Simulation summary

1. orthorhombic EuFe<sub>4</sub>Co<sub>2</sub>Ge<sub>6</sub> [Cmcm, #63]: PBE+U E<sub>form</sub> -0.20 eV atom⁻¹
2. Pb2ZrTiO6 [Amm2]: DFT (LDA) calculated band gap E<sub>g</sub> 2.13 eV
3. tetragonal ZnFeO<sub>2</sub> [P4/mmm, #123]: DFT-PBEsol density of states within about 0.2 eV of the Fermi energy 0.478 states/eV per atom, Fermi velocity averaged over the Fermi surface 3.881 10⁵ m/s, DOS spin polarization near E<sub>F</sub> -56.26 %, maximum site-projected spin moment 2.824 μB
4. trigonal Ni<sub>2</sub>CuInBi [P3m1, #156]: SevenNet-0 (machine-learned potential) G<sub>Hill</sub> 15.66 GPa, polycrystalline Young's modulus (Hill) 43.87 GPa, elastic stiffness constant C<sub>11</sub> 119.9 GPa, elastic stiffness constant C<sub>12</sub> 84.09 GPa, elastic stiffness constant C<sub>13</sub> 63.11 GPa, elastic stiffness constant C<sub>33</sub> 66.49 GPa
5. double perovskite Ba<sub>2</sub>NiWO<sub>6</sub>: DFT-PBEsol E<sub>form</sub> -2.41 eV atom⁻¹
6. monoclinic TiS<sub>3</sub> [P2<sub>1</sub>/m, #11]: GFN1-xTB (tight binding) (remark: doubtful) G<sub>Hill</sub> 26.15 GPa, polycrystalline Young's modulus (Hill) 68.41 GPa, Voigt-Reuss-Hill Poisson ratio ν<sub>VRH</sub> 0.308
7. monoclinic BaCa<sub>3</sub>O<sub>4</sub> [C2/m, #12]: MACE-MPA-0 (machine-learned potential) G<sub>Hill</sub> 51.92 GPa, polycrystalline Young's modulus (Hill) 128.7 GPa, Voigt-Reuss-Hill Poisson ratio ν<sub>VRH</sub> 0.240, aggregate compressional wave velocity V<sub>P</sub> 6.054 km/s, v<sub>t</sub> (polycrystal) 3.543 km/s, Debye temperature (elastic) 462.9 K
8. monoclinic ScCu<sub>2</sub>GaO<sub>4</sub> [P2/m, #10]: MACE-MPA-0 (machine-learned potential) E<sub>form</sub> -1.96 eV atom⁻¹
9. monoclinic MgCdZn<sub>4</sub>O<sub>6</sub> [P2/m, #10], under biaxial strain of -1.6% in the (001) plane: HSE06@PBE calculated band gap E<sub>g</sub> 2.46 eV
10. rhombohedral ZnCdGaAl<sub>3</sub>O<sub>8</sub> [R3m, #160], under biaxial strain of +1.5% in the (0001) plane: HSE06@PBE calculated direct band gap 4.413 eV
11. orthorhombic ZrMo<sub>3</sub>Fe<sub>3</sub>Sn<sub>6</sub> [Cmm2, #35]: rSCAN density of states within about 0.4 eV of the Fermi energy 0.497 states/eV per atom, DOS spin polarization near E<sub>F</sub> -12.57 %, maximum site-projected spin moment 2.795 μB
12. Co3NiSi8 [R-3m], +3% biaxial strain in the (0001) plane, other dimensions held: MACE-MPA-0 (machine-learned potential) strain energy per atom 28.82 meV atom⁻¹, half-trace of the in-plane stress tensor (compression negative) 10.60 GPa
13. Cs3KAg2Sb2 [Pm], -1.5% biaxial strain in the (001) plane: DFT-PBE calculated direct band gap 1.087 eV
14. hexagonal WSnS<sub>4</sub> [P-6m2, #187]: rev-vdW-DF2 (remark: doubtful: it includes the strain energy of another functional's geometry) E<sub>form</sub> -0.49 eV atom⁻¹
15. PdZnPb8 [C222]: DFT-PBEsol distance from lead to the furthest atom in its first coordination sphere 2.983 angstrom
16. rhombohedral Ta<sub>4</sub>B<sub>3</sub> [R3m, #160]: PET-OMAD-S (machine-learned potential) E<sub>form</sub> -0.51 eV atom⁻¹